Simulation summary

Within SevenNet-l3i5 (machine-learned potential), ScInS2 (space group #160) is found to have a VRH shear modulus G of 17.48 GPa, a VRH-averaged elastic modulus E of 46.37 GPa, an elastic constant C11 of 77.48 GPa, an elastic constant C12 of 26.25 GPa, an elastic constant C13 of 26.73 GPa and an elastic constant C33 of 87.32 GPa.

Ba2PdTe (space group #166) was studied in DFT-PBEsol, where its VRH shear modulus G equals 15.76 GPa, its VRH-averaged elastic modulus E equals 40.49 GPa, its elastic constant C11 equals 50.70 GPa, its elastic constant C12 equals 18.38 GPa and its elastic constant C13 equals 24.50 GPa.

MnRhPd6 (space group #123) was studied in SevenNet-l3i5 (machine-learned potential), where its VRH shear modulus G equals 59.51 GPa, its VRH-averaged elastic modulus E equals 158.7 GPa, its elastic constant C11 equals 258.5 GPa, its elastic constant C12 equals 90.24 GPa, its elastic constant C13 equals 136.7 GPa and its elastic constant C33 equals 189.5 GPa.

Within PET-OMat-S (machine-learned potential), ZrScTi2V2Ru2 (space group #115) is found to have a VRH shear modulus G of 56.91 GPa, a VRH-averaged elastic modulus E of 149.1 GPa, an elastic constant C11 of 205.0 GPa, an elastic constant C12 of 107.2 GPa, an elastic constant C13 of 82.01 GPa and an elastic constant C33 of 227.0 GPa.